Within evGW@r2SCAN, GeMgO₆Y₂ [R3̄] is found to have a calculated band gap of 7.9 eV.